{"compound": "monoclinic hafnium(IV) oxide", "system": "Sc(Hf)-C(O), net charge +1, oxygen site of coordination number 3, defect symmetry C1", "method": "RPBE at r2SCAN's lattice", "remark": "the ground state's spin is unsure", "C–O bond length at the defect [Å]": 1.320}